AcAg2BSe2S2 [C2]; rSCAN (remark: doubtful: it includes the strain energy of another functional's geometry); ΔH_mix relative to AcAg2BS4 (I222) and AcAg2BSe4 (I222): 4.131 meV/atom
AcAg2BSe3S [P1]; rSCAN (remark: doubtful: it includes the strain energy of another functional's geometry); ΔH_mix relative to AcAg2BS4 (I222) and AcAg2BSe4 (I222): 3.531 meV/atom